Computed values

Ti2SnO6 (P-31m), Al on Sn's site, in the growth that favours it most by r2SCAN with HSE06 band edges => formation energy with Fermi level in mid gap 1.46 eV
(20-1) La₃Co₂Al₃ surface (C2/m), terminated by a half-occupied layer of La, with La and Al beneath by r²SCAN => surface energy 1.0 J/m²